Simulation summary

Q: What does rev-vdW-DF2 give for an ordered monolayer of the carboxylic acid C8H8O2 (R-COOH → RCOO* + H*, R = benzyl, H* on a surface anion) on bare wurtzite ZnO(10-10) (3.98 molecules per nm², 2 per cell) (remark: this kind of calculation missed its lab check; such tilts were far too large)?
A: The average cant angle of the tails, measured from the surface normal is 51.5 deg.

Task: estimate the rev-vdW-DF2 result for an ordered monolayer of the carboxylic acid C8H8O2 (R-COOH → RCOO* + ½ H2, R = benzyl) on pristine (111) facet of Au (4.58 molecules/nm², 2 per cell) (remark: this kind of calculation missed its lab check; such tilts were far too large; without the herringbone reconstruction).
Answer: average cant angle of the tails, measured from the surface normal 38 deg

Task: estimate the rev-vdW-DF2 result for an ordered monolayer of the amine C6H7N (R-NH2 → RNH2*, R = phenyl) on bare AlN(10-10) (2.59 molecules per nm², 2 per cell) (remark: this kind of calculation missed its lab check; such tilts were far too large; protons moved, so the layer isn't quite the equation's product).
Answer: average cant angle of the tails, measured from the surface normal 66 deg

Task: estimate the rev-vdW-DF2 result for an ordered monolayer of the carboxylic acid C7HF5O2 (R-COOH → RCOO* + ½ H2, R = pentafluorophenyl) on pristine (0001) facet of Co (3.81 molecules/nm², 2 per cell) (remark: this kind of calculation missed its lab check; such tilts were far too large).
Answer: average cant angle of the tails, measured from the surface normal 2.5 deg

Q: What does rev-vdW-DF2 give for an ordered monolayer of the carboxylic acid C5H10O2 (R-COOH → RCOO* + H*, R = butyl, H* on a surface anion) on bare hexagonal La2O3(0001) (4.99 molecules per nm², 2 per cell) (remark: this kind of calculation missed its lab check; such tilts were far too large; includes a rearrangement of the surface)?
A: The average cant angle of the tails, measured from the surface normal is 35 deg.

Q: What does rev-vdW-DF2 give for an ordered monolayer of the alkene C8H7F9 (Si-H* + R-CH=CH2 → Si-CH2CH2R*, R = 1H,1H,2H,2H-perfluorohexyl) on H-passivated Si(111) surface with one H per top-layer Si (2.23 molecules/nm², 2 per cell) (remark: this kind of calculation missed its lab check; such tilts were far too large)?
A: The average cant angle of the tails, measured from the surface normal is 64 deg.